Formula & Space group & System & Functional & Remark & Result \\
\hline
LiAg3TiSe2S2 & Cmm2 & - & PBEsol+U & - & bulk modulus 34 GPa \\
Hg$_{3}$SSe$_{2}$ & P31m & - & PET-MAD-S 1.6 (machine-learned potential) & - & volume 28.5 Å³/atom \\
Mn2Fe4AlIn5 & I4/mmm & - & LDA & doubtful: it includes the strain energy of another functional's geometry & formation energy 0.24 eV/atom \\
CaSrBiAsO$_{6}$ & R3 & - & r2SCAN & - & volume 13.3 Å³/atom \\
wolframite InTaO4 & P2/c & +1% uniaxial strain along [010], other dimensions held & r2SCAN & - & lowest optical phonon at the zone centre (negative if imaginary) 106.5 cm⁻¹; mean electronic relative permittivity 4.501; long-wavelength refractive index (mean over directions) 2.122 \\
Cu$_{3}$AsSe$_{4}$ & I-42m & [001] axis strained uniaxially by +0.8% & OFR2 & - & density of states within about 0.2 eV of the Fermi level 0.331 states/eV per atom; energy relative to the unstrained cell 0.096 meV/atom; uniaxial stress, positive in tension 0.362 GPa \\
Ga$_{2}$Al$_{2}$As$_{3}$Bi & Fmm2 & - & PBEsol & - & volume 24.7 Å³/atom \\
Ga$_{3}$AlPAs$_{3}$ & R3m & 2 GPa & HSE06 & - & theoretical smallest direct gap 2.013 eV \\